According to MACE-MPA-0 (machine-learned potential), CaSb in P63/mmc has an atomic volume of 33.1 Å3/atom.

At the PBEsol level, BaAgSi in P213 shows an atomic volume of 26.5 Å3/atom.

According to r2SCAN, CoPd5HfGe4 in Amm2 has an atomic volume of 15.4 Å3/atom.

According to PBEsol, BiYSb4O8BrCl in I4mm has an atomic volume of 15.9 Å3/atom.

At the PET-OMAD-S (machine-learned potential) level, Cu2Ta3NbSb6 in Fmm2 shows an atomic volume of 19.2 Å3/atom.

At the PBEsol level, Sc2CoAs in Amm2 shows an atomic volume of 16.8 Å3/atom.

At the PBEsol level, Sn3IrCa in I4mm shows an atomic volume of 24.7 Å3/atom.

According to SG4, Mg3BeS4 in I-42m has an atomic volume of 20.0 Å3/atom.

At the r2SCAN+D3(BJ) level, CaMgP2Te3Se3 in P1 shows an atomic volume of 28.5 Å3/atom.

According to SevenNet-0 (machine-learned potential), Hf2Ti2N3 in C2/m has an atomic volume of 12.2 Å3/atom.

At the SevenNet-l3i5 (machine-learned potential) level, PbSnPd2F12 in R-3m shows an atomic volume of 13.5 Å3/atom.

At the PBEsol level, HfAs in Cmcm shows an atomic volume of 18.8 Å3/atom.

According to r2SCAN, ordered BiAl0.75Ga0.25O3 in P2 has an atomic volume of 13.5 Å3/atom.

At the MACE-MPA-0 (machine-learned potential) level, Al2OSe2 in Imm2 shows an atomic volume of 23.7 Å3/atom.

At the LDA level, CaMgAgGaSe4 in I-4 shows an atomic volume of 26.5 Å3/atom.

At the HSE06 level, InZnAg in P3m1 shows an atomic volume of 19.6 Å3/atom.